Simulation summary

amorphous InGaZnO_x (In/Ga/Zn molar ratio 4/2/3), O atom (bonded to 3 In and 1 Ga at 1.92 to 2.30 Å), quenched, defect-free, sample ID 4; LAK on r2SCAN geometries (remark: such values missed their lab check; a learned potential made the glass); NQCC C_Q for ¹⁷O: 1.98 MHz
amorphous InGaZnO_x (In/Ga/Zn molar ratio 2/1/3), O atom (bonded to 1 In and 3 Zn at 1.97 to 2.14 Å), quenched, defect-free, sample ID 1; LAK on r2SCAN geometries (remark: such values missed their lab check; a learned potential made the glass); NQCC C_Q for ¹⁷O: -2.45 MHz
amorphous InGaZnO4 (cooled at 3 K/ps), O atom (bonded to 1 In, 1 Ga and 2 Zn; to 1 Ga and 2 Zn without the defect; 3.95 Å from the defect) at an O vacancy holding one H (charge -1; as H on metal; the missing O was bonded to 3 Ga; nearest metals Ga at 1.9 Å, Ga at 2.4 Å, Ga at 2.5 Å, Ga at 2.7 Å and Zn at 3.4 Å); HSE06 on r2SCAN geometries (remark: such values missed their lab check; a learned potential made the glass; it may ionize in a larger cell; metals trap two of the electrons, and in HSE06 such forms are almost never as stable as charge +1; the sign means little, as η is near 1); NQCC C_Q for ¹⁷O: -2.21 MHz
amorphous In-Ga-Zn oxide (In:Ga:Zn = 1:1:2), O atom (bonded to 1 In, 1 Ga and 1 Zn; 3.20 Å from the defect) at an O vacancy holding one H (charge +1; as H on metal; the missing O was bonded to 1 In, 1 Ga and 1 Zn; nearest metals Ga at 1.6 Å, In at 2.1 Å, Zn at 2.4 Å, Zn at 3.2 Å and Zn at 3.3 Å); LAK on r2SCAN geometries (remark: such values missed their lab check; a learned potential made the glass); NQCC C_Q for ¹⁷O: 4.94 MHz
amorphous In-Ga-Zn oxide (In:Ga:Zn = 5:1:6), O atom (bonded to 3 In and 1 Zn; to 4 In and 1 Zn without the defect; 1.99 Å from the defect) at an O vacancy (charge +2; the missing O was bonded to 4 In; nearest metals In at 1.7 Å, In at 2.1 Å, In at 2.3 Å, In at 2.5 Å and Zn at 3.2 Å); r2SCAN meta-GGA (remark: such values missed their lab check; a learned potential made the glass; includes a lasting rearrangement of the glass); NQCC C_Q for ¹⁷O: 1.81 MHz; asymmetry parameter of the nuclear quadrupole interaction: 0.49
amorphous In-Ga oxide (In:Ga = 1:1), O atom (bonded to 2 In and 2 Ga; 3.50 Å from the defect) at interstitial H (charge -1; as a hydroxyl; nearest metals Ga at 2.5 Å, Ga at 2.5 Å, Ga at 2.5 Å, In at 2.5 Å and Ga at 3.1 Å); LAK on r2SCAN geometries (remark: such values missed their lab check; a learned potential made the glass; metals trap two of the electrons, and in HSE06 such forms are almost never as stable as charge +1; includes a lasting rearrangement of the glass); NQCC C_Q for ¹⁷O: 2.80 MHz
amorphous In-Ga-Zn oxide (In:Ga:Zn = 4:1:1), O atom (bonded to 2 In and 2 Zn; 1.69 Å from the defect) at interstitial H (charge -1; as a hydroxyl; nearest metals In at 2.3 Å, Zn at 2.4 Å, In at 2.5 Å, Zn at 2.5 Å and In at 2.7 Å); r2SCAN meta-GGA (remark: such values missed their lab check; a learned potential made the glass; it may ionize in a larger cell; metals trap two of the electrons, and in HSE06 such forms are almost never as stable as charge +1); NQCC C_Q for ¹⁷O: -2.21 MHz; asymmetry parameter of the nuclear quadrupole interaction: 0.80
a-Ga-Zn-O (cation ratio Ga:Zn = 1:5), O atom (bonded to 3 Zn; 3.93 Å from the defect) at interstitial H (charge -1; as a hydroxyl; nearest metals Zn at 2.4 Å, Zn at 2.4 Å, Zn at 2.6 Å, Zn at 2.6 Å and Zn at 3.3 Å); r2SCAN meta-GGA (remark: such values missed their lab check; a learned potential made the glass; it may ionize in a larger cell; metals trap two of the electrons, and in HSE06 such forms are almost never as stable as charge +1; includes a lasting rearrangement of the glass); NQCC C_Q for ¹⁷O: 4.23 MHz; asymmetry parameter of the nuclear quadrupole interaction: 0.58
a-In-Zn-O (cation ratio In:Zn = 1:1), O atom (bonded to 1 In and 2 Zn; 2.87 Å from the defect) at an O vacancy (charge +2; the missing O was bonded to 3 In and 1 Zn; nearest metals In at 2.1 Å, Zn at 2.5 Å, In at 2.6 Å, In at 2.6 Å and In at 3.5 Å); r2SCAN meta-GGA (remark: such values missed their lab check; a learned potential made the glass; includes a lasting rearrangement of the glass; the sign means little, as η is near 1); NQCC C_Q for ¹⁷O: 4.23 MHz; asymmetry parameter of the nuclear quadrupole interaction: 0.92
a-In-Ga-O (cation ratio In:Ga = 3:1), O atom (bonded to 2 In and 1 Ga at 1.90 to 2.05 Å), quenched, defect-free, sample ID 1; LAK on r2SCAN geometries (remark: such values missed their lab check; a learned potential made the glass); NQCC C_Q for ¹⁷O: 5.51 MHz
amorphous InGaZnO_x (In/Ga/Zn molar ratio 2/1/1), O atom (bonded to 1 Ga and 2 Zn at 1.81 to 1.91 Å), quenched, defect-free, sample ID 7; LAK on r2SCAN geometries (remark: such values missed their lab check; a learned potential made the glass); NQCC C_Q for ¹⁷O: 4.40 MHz
amorphous InGaZnO_x (In/Ga/Zn molar ratio 2/3/1), O atom (bonded to 1 In and 2 Ga; 3.91 Å from the defect) at an O vacancy (charge +2; the missing O was bonded to 1 In and 2 Ga; nearest metals Ga at 2.2 Å, In at 2.3 Å, Ga at 2.4 Å, Ga at 3.4 Å and Zn at 3.5 Å); LAK on r2SCAN geometries (remark: such values missed their lab check; a learned potential made the glass); NQCC C_Q for ¹⁷O: 3.15 MHz
amorphous InGaZnO_x (In/Ga/Zn molar ratio 5/1/3), O atom (of a hydroxyl; neighbours Zn at 2.03 Å (which has 4 O), In at 2.36 Å (6 O), In at 2.39 Å (6 O); H at 0.969 Å; 0.97 Å from the defect) at interstitial H (charge +1; as a hydroxyl; nearest metals Zn at 2.4 Å, In at 2.7 Å, Ga at 2.8 Å, In at 2.8 Å and Zn at 3.0 Å); LAK on r2SCAN geometries (remark: such values missed their lab check; a learned potential made the glass); NQCC C_Q for ¹⁷O: -6.51 MHz; asymmetry parameter of the nuclear quadrupole interaction: 0.51
amorphous InGaZnO_x (In/Ga/Zn molar ratio 1/2/1), O atom (bonded to 1 In, 1 Ga and 1 Zn at 1.78 to 2.08 Å), quenched, defect-free, sample ID 1; LAK on r2SCAN geometries (remark: such values missed their lab check; a learned potential made the glass); NQCC C_Q for ¹⁷O: 4.50 MHz
amorphous In-Zn oxide (In:Zn = 2:1), O atom (bonded to 4 In at 2.13 to 2.27 Å), defect-free, quenched sample 1; r2SCAN meta-GGA (remark: such values missed their lab check; a learned potential made the glass; the sign means little, as η is near 1); NQCC C_Q for ¹⁷O: -3.49 MHz; asymmetry parameter of the nuclear quadrupole interaction: 0.96
amorphous Ga-Zn oxide (Ga:Zn = 2:1), O atom (bonded to 2 Ga and 1 Zn; 3.31 Å from the defect) at interstitial H (charge -1; as a hydroxyl; nearest metals Ga at 2.4 Å, Zn at 2.4 Å, Ga at 2.7 Å, Ga at 2.9 Å and Ga at 2.9 Å); LAK on r2SCAN geometries (remark: such values missed their lab check; a learned potential made the glass; metals trap two of the electrons, and in HSE06 such forms are almost never as stable as charge +1; includes a lasting rearrangement of the glass); NQCC C_Q for ¹⁷O: 5.36 MHz
amorphous InGaZnO_x (In/Ga/Zn molar ratio 1/1/4), O atom (bonded to 4 Zn at 1.92 to 2.06 Å), quenched, defect-free, sample ID 4; r2SCAN meta-GGA (remark: such values missed their lab check; a learned potential made the glass); NQCC C_Q for ¹⁷O: -2.14 MHz; asymmetry parameter of the nuclear quadrupole interaction: 0.45
a-Ga-Zn-O (cation ratio Ga:Zn = 1:1), O atom (of a hydroxyl; neighbours Ga at 1.83 Å (which has 4 O), Zn at 2.00 Å (4 O); H at 1.035 Å; 1.04 Å from the defect) at interstitial H (charge +1; as a hydroxyl; nearest metals Ga at 2.3 Å, Zn at 2.3 Å, Ga at 2.4 Å, Ga at 2.6 Å and Zn at 2.8 Å); LAK on r2SCAN geometries (remark: such values missed their lab check; a learned potential made the glass); NQCC C_Q for ¹⁷O: 4.23 MHz; asymmetry parameter of the nuclear quadrupole interaction: 0.72
a-In-Zn-O (cation ratio In:Zn = 1:3), O atom (of a hydroxyl; neighbours In at 2.25 Å (which has 5 O), In at 2.27 Å (6 O), In at 2.34 Å (6 O); H at 0.994 Å; 0.99 Å from the defect) at interstitial H (charge -1; as a hydroxyl; nearest metals Zn at 2.6 Å, In at 2.7 Å, In at 2.8 Å, Zn at 2.9 Å and Zn at 2.9 Å); HSE06 on r2SCAN geometries (remark: such values missed their lab check; a learned potential made the glass; it may ionize in a larger cell; metals trap two of the electrons, and in HSE06 such forms are almost never as stable as charge +1); NQCC C_Q for ¹⁷O: -4.82 MHz; asymmetry parameter of the nuclear quadrupole interaction: 0.47
a-In-Zn-O (cation ratio In:Zn = 1:5), O atom (bonded to 1 In and 4 Zn; to 4 Zn without the defect; 3.43 Å from the defect) at an O vacancy holding one H (charge -1; as H on metal; the missing O was bonded to 4 Zn; nearest metals Zn at 1.8 Å, Zn at 1.9 Å, Zn at 2.4 Å, Zn at 2.6 Å and Zn at 3.2 Å); LAK on r2SCAN geometries (remark: such values missed their lab check; a learned potential made the glass; it may ionize in a larger cell; metals trap two of the electrons, and in HSE06 such forms are almost never as stable as charge +1); NQCC C_Q for ¹⁷O: 1.22 MHz
amorphous InGaZnO_x (In/Ga/Zn molar ratio 2/2/1), O atom (bonded to 1 In, 2 Ga and 1 Zn; 3.75 Å from the defect) at interstitial H (charge +1; as a hydroxyl; nearest metals Zn at 2.4 Å, Zn at 2.4 Å, In at 2.7 Å, In at 3.4 Å and Ga at 3.5 Å); HSE06 on r2SCAN geometries (remark: such values missed their lab check; a learned potential made the glass); NQCC C_Q for ¹⁷O: 2.99 MHz
Ga2O3 (amorphous), O atom (bonded to 3 Ga; 2.40 Å from the defect) at an O vacancy holding one H (charge -1; as H on metal; the missing O was bonded to 3 Ga; nearest metals Ga at 1.6 Å, Ga at 1.6 Å, Ga at 2.1 Å, Ga at 3.3 Å and Ga at 3.4 Å); LAK on r2SCAN geometries (remark: such values missed their lab check; a learned potential made the glass; metals trap two of the electrons, and in HSE06 such forms are almost never as stable as charge +1); NQCC C_Q for ¹⁷O: 5.53 MHz
In2O3 (amorphous), O atom (bonded to 4 In; 3.50 Å from the defect) at interstitial H (charge -1; as a hydroxyl; nearest metals In at 2.6 Å, In at 2.7 Å, In at 3.0 Å, In at 3.1 Å and In at 3.2 Å); r2SCAN meta-GGA (remark: such values missed their lab check; a learned potential made the glass; it may ionize in a larger cell; metals trap two of the electrons, and in HSE06 such forms are almost never as stable as charge +1; includes a lasting rearrangement of the glass); NQCC C_Q for ¹⁷O: 1.29 MHz; asymmetry parameter of the nuclear quadrupole interaction: 0.71
amorphous In-Ga-Zn oxide (In:Ga:Zn = 3:2:1), O atom (bonded to 2 In, 1 Ga and 1 Zn at 1.88 to 2.27 Å), defect-free, quenched sample 2; r2SCAN with semicore states (remark: such values missed their lab check; a learned potential made the glass); NQCC C_Q for ¹⁷O: 4.60 MHz